At the G0W0@ωB97X-D3(BJ)//ωB97X-D3(BJ) level, gaseous SOBr (name: bromooxosulfur) (remark: not checked against measurements) shows a binding energy of occupied level 1 (counted from the highest, with levels of like energy grouped) of 9.7 eV, a binding energy of occupied level 2 (counted from the highest, with levels of like energy grouped) of 11.4 eV, a binding energy of occupied level 3 (counted from the highest, with levels of like energy grouped) of 11.4 eV, a binding energy of occupied level 4 (counted from the highest, with levels of like energy grouped) of 11.5 eV, a binding energy of occupied level 5 (counted from the highest, with levels of like energy grouped) of 11.6 eV and a binding energy of occupied level 6 (counted from the highest, with levels of like energy grouped) of 11.7 eV.

At the G0W0@ωB97X-D3(BJ)//ωB97X-D3(BJ) level, gaseous Rh(hfac) (name: (hexafluoroacetylacetonato)rhodium) (remark: not checked against measurements; a ground state's spin is unsure) shows a binding energy of occupied level 1 (counted from the highest, with levels of like energy grouped) of 8.8 eV, a binding energy of occupied level 2 (counted from the highest, with levels of like energy grouped) of 9.0 eV, a binding energy of occupied level 3 (counted from the highest, with levels of like energy grouped) of 9.2 eV, a binding energy of occupied level 4 (counted from the highest, with levels of like energy grouped) of 9.4 eV, a binding energy of occupied level 5 (counted from the highest, with levels of like energy grouped) of 10.0 eV and a binding energy of occupied level 6 (counted from the highest, with levels of like energy grouped) of 10.0 eV.